DFT results

Compound; Symmetry; System; Method; Remark; Enthalpy of formation [eV atom⁻¹]
LaRu2FeO6; R3; -; r²SCAN; -; -1.8
V3SnO8; P2; -; revTPSS; doubtful: it includes the strain energy of another functional's geometry; -2.1
Mg3AsCl3; Pm; -; r²SCAN; -; -1.5
Ag3AuSb4Te4; P-1; P-1 order with 50% unlike pairs; PET-OMat-S (machine-learned potential); -; 0.0